DFT results

crystal  symmetry  theory  remark  energy of formation [eV/atom]
tetragonal Cu2In4Ni  I4/mmm, No. 139  DFT-HSE06  -  -0.04
orthorhombic CaKClBr2  Cmcm, No. 63  PET-OMat-S (machine-learned potential)  -  -2.20
monoclinic ordered In0.25Ga0.75As  Pm, No. 6  DFT-HSE06  -  -0.41
orthorhombic Ga5ZnZr2  Cmmm, No. 65  DFT-r2SCAN  -  -0.43
tetragonal ordered K0.5Na0.5CsSe  P4mm, No. 99  DFT-PBEsol  -  -0.88
Sc2N  R-3m  DFT-PBEsol  -  -1.40
cubic Cd4S3O  P-43m, No. 215  DFT-PBEsol  -  -0.68
rhombohedral BiIn2S  R-3m, No. 166  DFT-HSE06  doubtful: it relaxed to a cell whose proportions differ from the given one's by over 8%  -0.13